{"formula": "YNb2Co9", "sg": "R-3m, No. 166", "xc": "DFT-r2SCAN", "magnetisation [T]": 1.05, "spin polarisation at Fermi level [%]": -49}
{"formula": "Ag4InF8", "sg": "R-3m, No. 166", "xc": "DFT-r2SCAN", "magnetisation [T]": 0.052, "spin polarisation at Fermi level [%]": -100}
{"formula": "CoCrRuO6", "sg": "P4_2nm, No. 102", "xc": "r2SCAN+U", "magnetisation [T]": 0.41, "spin polarisation at Fermi level [%]": 31}
{"formula": "GdGaF6", "sg": "R-3, No. 148", "xc": "DFT-r2SCAN", "magnetisation [T]": 0.67}